Ta2PtAl3 (R-3m), neutral Pt vacancy, 24-atom cell, from the pure elements by GAM (remark: doubtful: it includes the strain energy of another functional's geometry) => formation energy 3.9 eV
Cd5 Pb1 S3 Te3 (No. 8), neutral antisite S on the Te sublattice (next to 4 Cd), 36-atom supercell, referenced to the pure elements by LDA (remark: doubtful: it includes the strain energy of another functional's geometry) => formation energy -0.1 eV
Mo2 Re2 S5 Te3 (No. 6), neutral Te vacancy defect (site 3 of 3), 48-atom supercell, referenced to the pure elements by HSE06 (remark: doubtful: it includes the strain energy of another functional's geometry) => formation energy 0.3 eV
cobalt nickel arsenide CoNiAs (No. 189), neutral Co vacancy defect, 27-atom supercell, referenced to the pure elements by r2SCAN => formation energy -0.6 eV
W5Mo3 (P4/mmm), neutral W vacancy (site 2 of 3), 32-atom cell, Mo-rich by OFR2 (remark: doubtful: it includes the strain energy of another functional's geometry) => formation energy 3.4 eV
ordered Hf₀.₂₅Ti₀.₇₅O₂ (No. 71), neutral antisite Hf on the Ti sublattice (site 1 of 2), 36-atom supercell, referenced to the pure elements by HSE06 (remark: doubtful: it includes the strain energy of another functional's geometry) => formation energy -1.0 eV
Sn2Pt2SSe7 (P1), neutral Se-on-Pt antisite (next to 6 Se), 36-atom cell, from the pure elements by TPSS (remark: doubtful: it includes the strain energy of another functional's geometry) => formation energy 1.7 eV
Hf3 S9 Se1 Zr2 (No. 156), neutral S vacancy defect (site 8 of 9), 45-atom supercell, referenced to the pure elements by r2SCAN+rVV10 (remark: doubtful: it includes the strain energy of another functional's geometry) => formation energy 4.6 eV
C1 Si7 Sn8 (No. 1), neutral Sn vacancy defect (site 2 of 8), 32-atom supercell, referenced to the pure elements by PBEsol => formation energy 1.4 eV
ruthenium osmium selenide RuOsSe₄ (No. 10), neutral Os vacancy defect, 24-atom supercell, referenced to the pure elements by WC (remark: doubtful: it includes the strain energy of another functional's geometry) => formation energy 1.4 eV
B2 Mn1 O6 Sr1 (No. 148), neutral antisite Mn on the Sr sublattice, 40-atom supercell, referenced to the pure elements by r2SCAN => formation energy 4.3 eV
Sc5Ir3 (P63/mcm), neutral H interstitial, 32-atom cell, Ir-rich by PBEsol => formation energy -0.9 eV
barium gallium germanide Ba₄Ga₃Ge (No. 25), neutral Ge vacancy defect, 32-atom supercell, referenced to the pure elements by SevenNet-0 (machine-learned potential) => formation energy 1.5 eV
Ti-Cu-Al compound Ti₅Cu₃Al₂ (No. 156), neutral Ti vacancy defect (site 2 of 5), 40-atom supercell, referenced to the pure elements by PET-OMAD-S (machine-learned potential) => formation energy 1.8 eV
barium strontium tungsten oxide BaSrW₂O₈ (No. 119), neutral O vacancy defect (site 2 of 2), 36-atom supercell, referenced to the pure elements by LAK (remark: doubtful: it includes the strain energy of another functional's geometry) => formation energy 5.2 eV
ordered Ge₀.₅Si₀.₅O₂ (No. 17), neutral O vacancy defect (next to 1 Ge and 1 Si), 24-atom supercell, referenced to the pure elements by MACE-MPA-0 (machine-learned potential) => formation energy 4.4 eV
Y-Zr-Cu compound YZr₂Cu₉ (No. 166), neutral antisite Zr on the Cu sublattice (site 1 of 3), 36-atom supercell, referenced to the pure elements by HSE06 (remark: doubtful: it includes the strain energy of another functional's geometry) => formation energy 1.3 eV
Zr-Ru-Co-Ga compound ZrRuCoGa (No. 216), neutral antisite Zr on the Ga sublattice, 32-atom supercell, referenced to the pure elements by PET-MAD-S 1.6 (machine-learned potential) => formation energy 0.5 eV
InAlAsSb (P3m1), neutral Al-on-Sb antisite, 36-atom cell, from the pure elements by revTPSS (remark: doubtful: it includes the strain energy of another functional's geometry) => formation energy 2.3 eV
Ca1 H2 O2 (No. 164), neutral H vacancy defect, 45-atom supercell, referenced to the pure elements by LDA (remark: doubtful: it includes the strain energy of another functional's geometry) => formation energy 3.6 eV
Ti2SiGe (Pmmm), neutral Si-on-Ge antisite, 32-atom cell, from the pure elements by r2SCAN => formation energy -0.1 eV
Ba-Sr-Pd compound Ba₂Sr₂Pd (No. 123), neutral Sr vacancy defect (10-fold site), 30-atom supercell, referenced to the pure elements by HSE06 (remark: doubtful: it includes the strain energy of another functional's geometry) => formation energy 1.6 eV
Nb-Pt compound NbPt₇ (No. 12), neutral Pt vacancy defect (next to 1 Nb and 11 Pt), 32-atom supercell, Pt-rich conditions by BEEF-vdW (remark: doubtful: it includes the strain energy of another functional's geometry) => formation energy 1.3 eV
lithium yttrium sulfide LiYS₂ (No. 141), neutral Y vacancy defect, 32-atom supercell, referenced to the pure elements by PET-OMat-S (machine-learned potential) => formation energy 9.2 eV
calcium indium oxide Ca₇In₃O₂ (No. 65), neutral In vacancy defect (next to 10 Ca and 2 In), 24-atom supercell, referenced to the pure elements by PBEsol (remark: doubtful: it relaxed to a cell whose proportions differ from the given one's by over 8%) => formation energy 2.3 eV
Pd-Ni-In compound PdNiIn₂ (No. 225), neutral antisite Pd on the Ni sublattice, 32-atom supercell, referenced to the pure elements by MACE-MPA-0 (machine-learned potential) => formation energy -0.9 eV
T2-Ta₅B₂Si, neutral antisite Si on the B sublattice, 32-atom supercell, referenced to the pure elements by r2SCAN => formation energy 0.5 eV
Cl2 I4 Rb2 Th1 (No. 12), neutral Cl vacancy defect, 36-atom supercell, referenced to the pure elements by PBEsol => formation energy 4.3 eV
Ta-Co compound TaCo₇ (No. 225), neutral Ta vacancy defect, 32-atom supercell, Ta-rich conditions by PBEsol => formation energy 2.5 eV
Cl1 Sb1 Se1 (No. 11), neutral Se vacancy defect, 24-atom supercell, referenced to the pure elements by LDA => formation energy 1.2 eV
ZrBi (P213), neutral Zr vacancy, 32-atom cell, Zr-rich by SevenNet-l3i5 (machine-learned potential) => formation energy 0.9 eV
zinc-blende beryllium polonide, neutral Be vacancy defect, 32-atom supercell, Be-rich conditions by HSE06 (remark: doubtful: it includes the strain energy of another functional's geometry) => formation energy 1.7 eV